First-principles data

We ran RPBE-D3(0) on r2SCAN+rVV10 geometries on one Br atom on free-standing monolayer h-BN with a six-atom hole (one ring) whose 6 rim atoms each carry one H (at the transition state for passing through) and found that its net spin moment is 1 μB. We ran HSE06 + one-dimensional multiphonon theory on a Rh interstitial (Rhᵢ) in GaAs (overall spin moment 1 μB when the defect charge is 0, 0 μB when it is -1) (remark: one vibration describes it poorly; other routes probably dominate; such values missed their lab check badly, and real capture can be far faster) and found that its direct multiphonon capture cross-section at 300 K (electron capture at charge 0) is 7.1e-23 cm², its direct multiphonon capture cross-section at 150 K (electron capture at charge 0) is 4.8e-23 cm², its direct multiphonon capture cross-section at 450 K (electron capture at charge 0) is 6.9e-23 cm², its direct multiphonon capture coefficient at 300 K (electron capture at charge 0) is 3.4e-15 cm³/s and its activation energy of the capture cross-section near 300 K (electron capture at charge 0) is 0.00 eV. When the gas-phase insertion SiH2I2 + SiHCl → SiH2ClSiHI2 is calculated with ωB97X-D3(BJ), the Hirshfeld charge on the less positive Si at the reaction site in the product is 0.15 e and the Hirshfeld charge on the more positive Si at the reaction site in the product is 0.23 e. When an ordered monolayer of the alkene C14H28 (Ge-H* + R-CH=CH2 → Ge-CH2CH2R*, R = dodecyl) on Ge(111), with one H on each top Ge atom (4.81 molecules per nm², 2 per cell) is calculated with rev-vdW-DF2 (remark: not checked against measurements), the reaction energy per molecule (from the uncoated surface and the gas, negative if favourable) is -2.31 eV and the reaction energy per area (from the uncoated surface and the gas, negative if favourable) is -11.1 eV/nm². When a C atom (bonded to 2 H, C and Al; C-C 1.54 Å, C-Al 1.97 Å) of intact adsorbed AlEt2Cl on α-cristobalite SiO₂(101) surface with 4.9 single silanol groups per nm² (adsorbed at an areal density of 0.61/nm²) is calculated with r2SCAN ΔSCF on r2SCAN+rVV10 geometries (remark: its lab check passed, but had no case like this), the core-level C 1s binding energy (from the vacuum level of the adsorbate-free surface, calibrated to one measured line) is 288.96 eV. When an ordered monolayer of the phosphonic acid C2H7O3P (R-PO(OH)2 → RPO3H* + ½ H2, R = ethyl) on bare Rh(111) (3.22 molecules per nm², 1 per cell) is calculated with BEEF-vdW on rev-vdW-DF2 geometries (remark: this kind of calculation missed its lab check; such changes were mostly too negative), the change in work function on coating is -1.28 eV. When a Ga atom (bonded to 5 O; 3.91 Å from the defect) (the lower in coupling of 2 such) at an O vacancy holding one H (charge +1; as H on metal; the missing O was bonded to 3 Ga; nearest metals Ga at 1.7 Å, Ga at 1.9 Å, Ga at 2.8 Å, Ga at 2.9 Å and Ga at 3.2 Å) in non-crystalline Ga₂O₃ is calculated with r²SCAN (remark: such values missed their lab check; a learned potential made the glass), the quadrupole coupling C_Q of ⁷¹Ga is -21.1 MHz and the field-gradient asymmetry η is 0.71. When Mg migration by the interstitial mechanism in ZrSi2 [Cmcm] (axes c < a < b) is calculated with r²SCAN (remark: not checked against measurements), the migration barrier (within the (010) plane) is 1.24 eV, the migration barrier (in all three dimensions) is 2.03 eV and the solution energy at the highest saddle (against bulk Mg) is 4.48 eV. We ran transition-state theory on r2SCAN+rVV10 on the reaction SiH(NMe2)3 → SiH(NMe2)2* + NMe2* (dissociative adsorption) on clean w-ZnO(101̄0) (A = 1.34 nm² per surface cell) (remark: this method missed its lab check on barriers; a lower path may exist; crowded by its periodic images; the saddle may be that of another motion) and found that its log10 of the rate constant of crossing the barrier in s⁻¹ (from the adsorbed state, 100 °C) is 8.3, its log10 of the rate constant of crossing the barrier in s⁻¹ (from the adsorbed state, 200 °C) is 9.3, its log10 of the rate constant of crossing the barrier in s⁻¹ (from the adsorbed state, 300 °C) is 9.9 and its log10 of the rate constant of crossing the barrier in s⁻¹ (from the adsorbed state, 400 °C) is 10.4. We ran HSE06 on r2SCAN geometries on an O atom (bonded to 3 In; 3.37 Å from the defect) at an O vacancy (charge 0; the missing O was bonded to 3 In; nearest metals In at 1.7 Å, In at 2.3 Å, In at 2.5 Å, In at 3.0 Å and In at 3.2 Å) in amorphous In-Zn-O with In:Zn = 2:1 (remark: such values missed their lab check; a learned potential made the glass; the structure isn't a minimum in HSE06) and found that its quadrupole coupling C_Q of ¹⁷O is 5.82 MHz. When the reaction SiH(CH3)3* → SiH(CH3)2* + CH3* on Cu(111) is calculated with harmonic transition-state theory on RPBE//rev-vdW-DF2 (remark: a lower path, on which other bonds change too, may exist; only an estimate, as no saddle converged; the reactant is unbound in this method, so this means little), the log10 of the forward rate constant in s⁻¹ (200 °C) is -6.1, the log10 of the forward rate constant in s⁻¹ (300 °C) is -3.1 and the log10 of the forward rate constant in s⁻¹ (400 °C) is -0.9. We ran HSE06 (partly with r2SCAN force constants) + T-matrix on a Cl interstitial (Clᵢ) in GaN (charge state +1) (remark: not checked against measurements; the defect's scattering is probably a little low; a charged defect's resonance can depend on the cell's size; rough, as a distortion around the defect is nearly unstable) and found that its lowest resonant phonon-scattering frequency (sharp or broad, from the scattering phase shifts) is 1.4 THz. We ran PBEsol ΔSCF on HSE06 geometries on a Ge atom (bonded to 3 Si at 2.42 to 2.49 Å; 2.0 Å from the defect's centre; 0.8 Å into the Si0.5Ge0.5 from the interface) at a Si vacancy (charge -1; spin moment 1 μB; 2.1 Å into the Si0.5Ge0.5 from the interface) in a stack of Si₀.₅Ge₀.₅ biaxially strained to match the underlying Si(001) substrate (remark: atoms' shifts narrowly missed their lab check; one small model of the interface) and found that its initial-state part of the Ge 2p shift (relative to the same atom without the defect) is -0.60 eV and its final-state (screening) part of the Ge 2p shift (relative to the same atom without the defect) is -0.20 eV. We ran HSE on the Si self-interstitial (Siᵢ) in zinc blende SiC (3C polytype, charge +2, spin 1, about C3v symmetry, nucleus: Si with 4 C at 1.82 to 2.01 Å and 1 Si at 2.38 Å, 2.38 Å from the atom with the most spin, mean of 3 alike) (remark: the ground state is unsure; the cell is far too small for this state) and found that its net spin on the atom (in its Voronoi cell) is 0.035 electrons, its net s spin on the atom (in its PAW sphere) is 0.001 electrons, its net p spin on the atom (in its PAW sphere) is 0.005 electrons and its net d spin on the atom (in its PAW sphere) is 0.006 electrons. When an O atom (bonded to 2 Ga and 1 Zn; 3.25 Å from the defect) at an O vacancy holding one H (charge +1; as H on metal; the missing O was bonded to 1 Ga and 3 Zn; nearest metals Ga at 1.8 Å, Zn at 2.3 Å, Zn at 2.4 Å, Zn at 2.5 Å and Zn at 3.6 Å) in amorphous Ga-Zn-O with Ga:Zn = 1:2 is calculated with LAK on r2SCAN geometries (remark: such values missed their lab check; a learned potential made the glass; the sign means little, as η is near 1), the quadrupole coupling C_Q of ¹⁷O is 3.93 MHz. When Y on Hf's site next to interstitial Cu in monoclinic HfO2 [P21/c] (charge -1, spin 1/2, about C1 symmetry, nucleus: Y with 7 O at 2.17 to 2.33 Å, part of the defect, 3.39 Å from the atom with the most spin) is calculated with DD-PBE0 on HSE06 geometries (remark: hardly checked against measurements for such a metal; this charge is never the stable one; the isotropic part lacks core polarization), the isotropic ⁸⁹Y hyperfine coupling a is -0.06 MHz and the axial ⁸⁹Y hyperfine coupling b (A∥ = a + 2b) is -0.06 MHz. We ran ωB97X-D3(BJ) on OsO₄ + CH₃OH → OsO₃(CH₃O)(OH) (addition, gas phase) and found that its H-O distance (broken bond, in the product) is 1.89 Å, its H-O Mayer bond order (broken bond, in the product) is 0.02, its Os-O distance (new bond in the product) is 1.96 Å, its Os-O Mayer bond order (new bond in the product) is 0.82, its H-O distance (new bond in the product) is 0.97 Å and its H-O Mayer bond order (new bond in the product) is 0.94. We ran LAK on r2SCAN geometries on a Zn atom (bonded to 4 O; 3.69 Å from the defect) at an O vacancy (charge +2; the missing O was bonded to 2 In and 1 Ga; nearest metals Ga at 2.3 Å, In at 2.5 Å, Zn at 2.6 Å, In at 2.9 Å and Zn at 3.2 Å) in amorphous InGaZnO₄ quenched at 3 K/ps (remark: such values missed their lab check; a learned potential made the glass; includes a lasting rearrangement of the glass) and found that its quadrupole coupling C_Q of ⁶⁷Zn is 19.8 MHz. When the reaction AsH3(g) → AsH2* + H* (dissociative adsorption) at two atoms of one trimer (bare As and bare As) on clean InAs(111)B-2×2 (1.92 nm² cell) is calculated with RPBE//r2SCAN+rVV10 (remark: not checked against measurements), the adsorption energy before reaction (negative if bound) is 0.18 eV. When [Ru(C₂O₄)₂(H₂O)₂]2- in aqueous media (octahedral, singlet, ligand bound by 4 carboxyl O; ligand, in any protonation state: oxalate) is calculated with ωB97M-V/SMD//B3LYP-D4 with no outer waters, the HOMO energy is -7.246 eV, the LUMO energy (may be a diffuse state) is 0.797 eV, the continuum solvation energy is -889.8 kJ/mol and the dipole moment (about the center of mass) is 21.56 D. When a Si vacancy near the SiO₂/Si₀.₇₅Ge₀.₂₅(001) interface (Si₀.₇₅Ge₀.₂₅ strained to Si) (within Si₀.₇₅Ge₀.₂₅, 3.5 Å from interface no. 1) is calculated with HSE (remark: one site in one model; one charge is only metastable; a nearby site is lower; a lower state of another sort isn't counted; includes a wider rearrangement of the stack; this method missed its lab check), the transition level above valence band of Si0.75Ge0.25 (+1/0) is -0.38 eV. We ran r2SCAN+rVV10//rev-vdW-DF2 on OOH* on Ru(0001) at an EtCp precoverage of 1.9 nm⁻² (in-plane cell area 1.59 nm²) (remark: the same calculation in rev-vdW-DF2 missed its lab check on clean surfaces; an adsorbed state may be short-lived; a bond is so stretched that an adsorbate may be little more than its pieces; includes a transfer of charge that depends on the cell, and is probably overstated; the clean surface's cell may differ in width) and found that its change in adsorption energy from the clean surface (positive if weaker) is -0.08 eV. When the complex formed by a Zn-on-Sn substitution and an O-site vacancy (Zn(Sn)–V(O)) in rutile SnO₂ [P4₂/mnm, tetragonal] (charge +1, spin 1/2, about Cs symmetry, nucleus: Sn with 6 O at 1.99 to 2.17 Å, 2.17 Å from the atom with the most spin) is calculated with r2SCAN on HSE06 geometries, the net spin on the atom (in its Voronoi cell) is -0.007 electrons. When the gas-phase ligand exchange Ti(N(CH3)2)4 + Al(CH3)2Cl → Ti(N(CH3)2)3Cl + Al(N(CH3)2)(CH3)2 is calculated with PW6B95-D3(BJ)//ωB97X-D3(BJ) (remark: not checked against measurements), the reaction enthalpy at 298 K is -35.6 kJ/mol. When an O atom (neighbours Ga at 1.87 Å (which has 4 O), Ga at 1.92 Å (4 O), Ga at 2.12 Å (5 O); 3.95 Å from the defect) at an O vacancy (charge +2; the missing O was bonded to 1 In and 2 Ga; nearest metals Ga at 2.4 Å, In at 2.5 Å, Ga at 2.9 Å, Ga at 2.9 Å and Ga at 3.3 Å) in a-InGaZnO (In:Ga:Zn = 1:4:1) (broadening = 1 eV, energy calibrated to expt. ZnO peak) is calculated with r2SCAN with a full core hole (remark: not checked against measurements; a learned potential made the glass), the peak cross-section of the O K-edge absorption (1st of 3 peaks) is 1.00 Mb, the peak cross-section of the O K-edge absorption (2nd of 3 peaks) is 0.77 Mb and the peak cross-section of the O K-edge absorption (3rd of 3 peaks) is 0.75 Mb. We ran r2SCAN+rVV10 on La- and H-doped o-HfO₂ (Pca2₁), La on 6.25% of cation sites and H on 3.12% of anion sites (stress-free, single Hf₃₀La₂O₆₂H₂ special quasirandom structure, collective polarization reversal through the nonpolar tetragonal intermediate) (remark: this method missed its lab check; the tetragonal structure is distorted; real films switch at far lower fields) and found that its intrinsic coercive field from the path's steepest slope (forward) is 17.7 MV/cm and its intrinsic coercive field from the path's steepest slope (backward) is 11.4 MV/cm. We ran HSE06 ΔSCF on r2SCAN geometries on the complex formed by a N-on-O substitution and a Si-on-Y substitution (N(O)–Si(Y)) in C-type Y₂O₃ (charge +2, on the Y site with 6 O at 2.25 to 2.33 Å, atom: Si with 3 O at 1.67 to 1.68 Å and 1 N at 1.74 Å, part of the defect) (remark: such values missed their lab check; the frozen core may make Si's shifts 10 to 20% too large) and found that its core-level Si 2p binding-energy shift (relative to Si on Y's site at charge +1) is -0.11 eV. We ran TASK on r2SCAN geometries on β-Ga₂O₃ (space group C2/m) doped with 6.3×10²⁰ cm⁻³ V substituting for 1.67% of the Ga (periodic neutral impurity centers, 6 O in the first coordination shell, pristine r2SCAN lattice vectors, non-SOC calculation) (remark: not checked against measurements) and found that its shift of the valence band edge on doping (aligned at the host's cores) is -0.006 eV, its spectral weight kept by the valence band edge is 100 %, its share of the valence band edge on V is 0.0 %, its spin splitting of the valence band edge (minority minus majority) is -0.003 eV, its shift of the conduction band edge on doping (aligned at the host's cores) is 0.045 eV and its spectral weight kept by the conduction band edge is 99 %. We ran HSE06 on r2SCAN geometries on a Zn atom (bonded to 3 O; 3.20 Å from the defect) at an O vacancy holding one H (charge -1; as H on metal; the missing O was bonded to 1 In and 3 Zn; nearest metals Zn at 1.9 Å, Zn at 2.1 Å, In at 2.3 Å, Zn at 2.4 Å and Zn at 2.8 Å) in amorphous In-Zn-O with In:Zn = 1:2 (remark: such values missed their lab check; a learned potential made the glass; it may ionize in a larger cell; metals trap two of the electrons, and in HSE06 such forms are almost never as stable as charge +1) and found that its quadrupole coupling C_Q of ⁶⁷Zn is 52.2 MHz. We ran HSE on the complex formed by a La-on-Hf substitution and a Mg-on-Hf substitution (La(Hf)–Mg(Hf)) in ordered Hf₀.₅Zr₀.₅O₂ [Pc, monoclinic] (polar orthorhombic phase, Hf and Zr in alternate (001) planes, charge 0, spin 1/2, about C1 symmetry, nucleus: Zr with 7 O at 2.04 to 2.30 Å, 2.1 Å from the atom with the most spin) (remark: a lower, rearranged state exists) and found that its quadrupole coupling eQVzz/h of ⁹¹Zr is -51.5 MHz, its field-gradient asymmetry η is 0.35, its net spin on the atom (in its Voronoi cell) is -0.008 electrons, its net s spin on the atom (in its PAW sphere) is -0.002 electrons and its net d spin on the atom (in its PAW sphere) is -0.007 electrons. When an O atom (bonded to 3 In and 1 Zn at 2.17 to 2.25 Å) in a-InGaZnO (In:Ga:Zn = 10:1:1) (quenched, defect-free, sample ID 5) is calculated with LAK on r2SCAN geometries (remark: such values missed their lab check; a learned potential made the glass), the quadrupole coupling C_Q of ¹⁷O is 3.51 MHz. When vacancy-compensated Si-doped zinc-blende Zn₀.₆₇Mg₀.₃₃O (Si on 2.08% and vacancies on 2.08% of cation sites) (zero stress, one Zn₃₀Mg₁₆SiO₄₈ special quasirandom structure (SQS)) is calculated with r2SCAN+rVV10, the effective coordination number of O is 3.8 and the mean bond length of O is 1.942 Å.